DFT results

Crystal, Space group, System, Theory, Remark, Result
marcasite-type FeSe2, Pnnm, -, PBE, -, longest Se–X distance (X = first-shell neighbor) 2.595 Å
PbAl₂ZrO₆, "P4/mmm, No. 123", -, PBEsol, -, theoretical band-gap energy 1.84 eV
Sr₂AsF, "P4/mmm, No. 123", -1% biaxial strain parallel to (001), SevenNet-l3i5 (machine-learned potential), without LO-TO splitting, highest-frequency Γ mode without LO–TO splitting 229 cm⁻¹
Cd3SbAs, Cmme, -, PBEsol, -, theoretical band-gap energy 0.00 eV
GeSi₅, "P3m1, No. 156", -, GFN1-xTB (tight binding), -, Hill-averaged shear modulus GH 43.97 GPa; isotropic Young's modulus in the Voigt–Reuss–Hill (VRH) scheme 112.1 GPa; C11 148.6 GPa; C12 54.19 GPa; C13 46.42 GPa; C33 155.9 GPa
B2 CoAl, Pm-3m, on the lattice of CoFe, LDA, -, density of states N(E) averaged over approximately EF ± 0.2 eV 0.482 states/eV per atom; average electron speed at the Fermi level 3.227 10⁵ m/s; largest single-site spin moment (m_max) 0.000 μB
In₂ScAlO₆, "P4/mmm, No. 123", -, PW91, -, ΔEf -1.82 eV/atom
Au2ZnSnS4, I-42m, -, r2SCAN, -, lattice constant a 5.535 Å; unit-cell parameter c 11.80 Å; density 6.489 g cm⁻³; mean NN distance 2.405 Å